First-principles data

crystal, system, method, remark, areal density of Al(film)–N(electrode) contacts [per nm²], d_min(Al_film–N_electrode) [Å], ⟨d⟩ of Al(film)–N(electrode) contacts [Å], areal density of Al(film)–Ti(electrode) contacts [per nm²], d_min(Al_film–Ti_electrode) [Å], ⟨d⟩ of Al(film)–Ti(electrode) contacts [Å]
"TiN/AlN/TiN stack in short circuit ((0001)-oriented wurtzite film, N-terminated (111) electrodes)", "8 cation planes thick, rock-salt TiN strained to fit the film, abrupt single-domain model, at the interface that the polarization points toward", r²SCAN+rVV10, not checked against measurements; an electrode reconstructed, 12.0, 1.89, 1.89, 24.0, 3.35, 3.36